Simulation summary

Co4CeB [P6/mmm] by r2SCAN meta-GGA → Co–B nearest-neighbor distance 2.03 Å, smallest cobalt–cobalt separation d_min 2.43 Å, Ce–Co nearest-neighbor distance 2.89 Å
CsIn2PuCl6 [C2] by r2SCAN+U → Pu–Cl nearest-neighbor distance 2.72 Å, In–Cl nearest-neighbor distance 2.82 Å, Cs–Cl nearest-neighbor distance 3.41 Å
Zn3Ag6La2 [P-62m] by r2SCAN meta-GGA → Ag–Zn nearest-neighbor distance 2.61 Å, La–Ag nearest-neighbor distance 3.25 Å
CaIn5 [Immm] by r2SCAN meta-GGA → smallest indium–indium separation d_min 3.01 Å, Ca–In nearest-neighbor distance 3.28 Å
Ni2La7Te2 [Imm2] by r2SCAN meta-GGA → La–Ni nearest-neighbor distance 2.87 Å, La–Te nearest-neighbor distance 3.32 Å
Sc3SiC3 [Cmcm] by r2SCAN meta-GGA → Si–C nearest-neighbor distance 1.85 Å, Sc–C nearest-neighbor distance 2.18 Å
Ba2EuTe3 [P-3m1] by r2SCAN+rVV10 → Eu–Te nearest-neighbor distance 3.32 Å, Ba–Te nearest-neighbor distance 3.48 Å
BaKB5O9 [P2_1/c] by r2SCAN meta-GGA → B–O nearest-neighbor distance 1.33 Å, K–O nearest-neighbor distance 2.66 Å, Ba–O nearest-neighbor distance 2.67 Å